Calculated properties

Calculations on Ga2NAs in R3m, rhombohedral with PBEsol yield a density of states within about 0.2 eV of the Fermi level of 0.135 states/eV per atom.
Calculations on CuFeSe2 in R-3m (started as R-3m) with PW91 yield a density of states within about 0.2 eV of the Fermi level of 0.795 states/eV per atom, a mean Fermi velocity of 3.452 10⁵ m/s, a spin polarisation near the Fermi level of -28.15 % and a largest spin moment on one atom of 2.449 μB.
With PBEsol, we obtain for ZrN in P63/mmc, hexagonal a density of states within about 0.2 eV of the Fermi level of 0.349 states/eV per atom.
With PBEsol, we obtain for MgCoO2 in R-3m, rhombohedral a density of states within about 0.2 eV of the Fermi level of 0.685 states/eV per atom, a mean Fermi velocity of 1.243 10⁵ m/s, a spin polarisation near the Fermi level of -100 % and a largest spin moment on one atom of 2.557 μB.
With optB88-vdW, we obtain for Ta2NbSe2Te4 in Cm, monoclinic (-0.75% [001] uniaxial strain) a density of states within about 0.2 eV of the Fermi level of 0.435 states/eV per atom, an energy relative to the unstrained cell of 0.176 meV/atom and a uniaxial stress, positive in tension of -0.285 GPa.
With LDA, we obtain for Laves phase CsBi2 in Fd-3m, cubic (remark: doubtful) a density of states within about 0.2 eV of the Fermi level of 0.719 states/eV per atom.
With PBE, we obtain for B2 NbRu a density of states within about 0.2 eV of the Fermi level of 1.591 states/eV per atom and a mean Fermi velocity of 3.086 10⁵ m/s.
With revTPSS, we obtain for Ni3CoN in R3m, rhombohedral a density of states within about 0.2 eV of the Fermi level of 1.172 states/eV per atom, a spin polarisation near the Fermi level of -26.92 % and a largest spin moment on one atom of 0.911 μB.
Calculations on WN in P63mc (-3.6% biaxial strain in the (0001) plane, other dimensions held) with LDA yield a density of states within about 0.2 eV of the Fermi level of 0.594 states/eV per atom and a mean Fermi velocity of 4.468 10⁵ m/s.
With PBE, we obtain for Fe2GaSb in P21, monoclinic (-2.4% equibiaxial strain in (001)) a density of states within about 0.2 eV of the Fermi level of 0.902 states/eV per atom, a spin polarisation near the Fermi level of -55.93 %, a largest spin moment on one atom of 1.786 μB, an energy relative to the unstrained cell of 11.00 meV/atom and a mean in-plane stress, positive in tension of -4.987 GPa.
With PBE, we obtain for LiNi in Pm-3m (on the lattice of LiAu) (remark: doubtful) a density of states within about 0.2 eV of the Fermi level of 1.246 states/eV per atom, a mean Fermi velocity of 2.573 10⁵ m/s, a largest spin moment on one atom of 0.000 μB and a spin polarisation near the Fermi level of -56.42 %.
With PBE, we obtain for ordered Zr0.25Hf0.75Si in Pm, monoclinic (under 2 GPa pressure) a density of states within about 0.2 eV of the Fermi level of 0.225 states/eV per atom.
Calculations on BaSi2 in P6/mmm, hexagonal with PBE yield a density of states within about 0.2 eV of the Fermi level of 0.611 states/eV per atom and a mean Fermi velocity of 5.591 10⁵ m/s.
Calculations on W2MoC3 in P-6m2, hexagonal with PBE yield a density of states within about 0.2 eV of the Fermi level of 0.177 states/eV per atom.
With PBEsol, we obtain for Ba2RuPbO6 in P4/mmm, tetragonal (+3.6% [100] uniaxial strain) (remark: doubtful) a density of states within about 0.2 eV of the Fermi level of 0.173 states/eV per atom and a spin polarisation near the Fermi level of -18.73 %.
With r²SCAN, we obtain for ScNbCS in R3m, rhombohedral (-0.8% [0001] uniaxial strain) a density of states within about 0.2 eV of the Fermi level of 0.271 states/eV per atom, a mean Fermi velocity of 3.309 10⁵ m/s, an energy relative to the unstrained cell of 0.812 meV/atom and a uniaxial stress, positive in tension of -2.027 GPa.